Simulation summary

Crystal & Space group & Method & Remark & Energy of formation [eV per atom] \\
\hline
Ti6Co5Pd & Immm & GGA-PBEsol & - & -0.40 \\
MgVCo4Ga2 & P4/mmm & MS0 & doubtful: it includes the strain energy of another functional's geometry & -0.36 \\